formula; functional; threshold voltage [V]; channel sheet carrier density [10¹²/cm²]
TiN–HfO2–SiO2 heterostructure with 1.8 nm of HfO2, 0.74 nm of SiO2 and an oxygen plane hosting 1 N; drift-diffusion with the PBEsol barrier (HSE06 oxide band edges); -0.272; 15.3